DFT results

| compound | system | theory | remark | molecular adsorption energy (negative if bound) [eV] |
|---|---|---|---|---|
| bare W(110) surface | HfCl4 adsorbed on a full inhibitor layer of acetylacetone (enol) (bound by Hacac → C5H7O2* + ½ H2; 2.7 per nm²), less one molecule per cell,, lateral cell area: 1.48 nm² | r2SCAN+rVV10 | not checked against measurements | -3.00 |